Simulation summary

At the optB88-vdW//rev-vdW-DF2 level, decomposition of adsorbed COH to adsorbed OH and adsorbed atomic carbon on N/Ti-terminated TiN(100) (remark: the same calculation in rev-vdW-DF2 missed its lab check) shows an Ea from the adsorbed reactant of 0.26 eV. According to HSE06 (relaxed in HSE06), a-InGaZnO (In:Ga:Zn = 1:2:1) with one O atom replaced by N (oxygen position formerly bound to gallium (1.84 Å), zinc (1.92 Å) and indium (2.10 Å)) (remark: a learned potential made the glass; not checked against measurements, and a related check on crystals missed; one site in one model; includes a lasting rearrangement of the glass) has an energy change on filling the oxygen vacancy from ½N2 (charge 0 before and -1 after, Fermi level at the conduction band edge, negative if favourable) of -0.04 eV and an energy change on filling the oxygen vacancy from ½N2 (charge +2 before and -1 after, Fermi level at the conduction band edge, negative if favourable) of -0.19 eV. At the r²SCAN+rVV10 level, polar orthorhombic (Pca21) ZrO2 with Ba on 6.25% of the cation sites and compensating vacancies on 3.12% of the O sites (stress-free, one quasi-random Zr30Ba2O62 cell) shows an average clamped static dielectric constant of 25.9, a static dielectric tensor component ε11 at fixed strain, with 1 along the long axis a of 22.7, a static relative permittivity εr along the b axis at constant strain of 25.7 and an εc at fixed strain (static, polar axis) of 29.1. At the HSE06-D3(BJ)//r²SCAN+rVV10 level, the reaction Zr(CO)* + 4 F* → Zr vacancy + ZrF4(CO)(g) at a top Zr atom (originally bonded to 6 F) on beta-ZrF4 (-111) (surface area of 1.80 nm² per cell) (remark: not checked against measurements) shows an E_des of the etch product of 2.32 eV. According to hybrid DFT (HSE06), interstitial As in C (Fd-3m) (charge +2, 1 unpaired electron) (remark: from a small supercell, whose images affect the defect strongly) has an on-site spring constant k_min of arsenic in the most compliant direction of 44.9 eV/Å², an As self-force constant in the principal direction of intermediate stiffness of 54.4 eV/Å² and an on-site force constant of As along the stiffest direction of 56.9 eV/Å². At the r²SCAN+rVV10//rev-vdW-DF2 level, the Si-terminated C49-TiSi2(021) slab (cell edges a < c < b) with adsorbed CH2C (remark: the same calculation in rev-vdW-DF2 missed its lab check) shows a reaction energy of formation from gaseous CH4 and gaseous H2 of 2.38 eV. According to hybrid DFT (HSE06), a carbon dopant on an oxygen site (C_O) in monoclinic ZrO2 (P21/c) (charge +3, spin 1/2, on the O site with 3 Zr at a mean 2.09 Å, about C1 symmetry, nucleus: Zr with 6 O at 2.03 to 2.32 Å and 1 C at 2.48 Å, 2.48 Å from the atom with the most spin) (remark: the isotropic part is numerically unsure by about 3 MHz; the isotropic part lacks core polarization) has a ⁹¹Zr isotropic hyperfine coupling constant of -40.4 MHz. At the DD-PBE0 on HSE06 geometries level, a nickel dopant on a hafnium site (Ni_Hf) in baddeleyite-type HfO2 (charge -2, spin 1, about C1 symmetry, nucleus: O with 2 Hf at 1.99 to 2.01 Å and 1 Ni at 2.05 Å, 2.05 Å from the atom with the most spin) shows a ¹⁷O isotropic hyperfine coupling constant of -19.9 MHz, a uniaxial hyperfine constant b of the oxygen-17 nucleus (A∥ = a + 2b) of -5.74 MHz and a spin-up minus spin-down electron count in the atom's Voronoi cell of 0.056 electrons.